DFT results

compound, symmetry, system, method, result
Bi(C2O4)(OH), No. 62, -, HSE, theoretical lowest direct bandgap 4.52 eV; theoretical E_g^SOC 4.02 eV; calculated density 4.76 g/cm³; ΔE vs. competing phases 69 meV atom⁻¹
TiBa2S4, No. 62, -, r²SCAN, electronic part of the relative permittivity (ε_el) 5.28
InLi3Te2I2, No. 166, -, r²SCAN+rVV10, magnetization M 0.00 μ_B/atom
PbSr2Na2O5, No. 2, -, "r²SCAN, Reuss's bound at 300 K", bulk modulus (Reuss bound) at 300 K calculated with r²SCAN 73 GPa
PtPd2Mg3Ca3, No. 189, -, r²SCAN, magnetization M 0.00 μ_B/atom
BaSrNi2P2, P-3m1, -, r²SCAN, volume per atom 20.9 Å^3/atom
GaSrSiH, No. 156, "temperature: 600, doping: 20", a constant relaxation time in r²SCAN with spin-orbit coupling, Seebeck coefficient at 600 K and an electron concentration of 10²⁰ cm⁻³ in the constant relaxation time approximation -194 uV/K; Seebeck coefficient at 600 K and a hole concentration of 10²⁰ cm⁻³ in the constant relaxation time approximation 166 uV/K
AlCuCa2C2, No. 72, -, r²SCAN, electronic part of the relative permittivity (ε_el) 12.66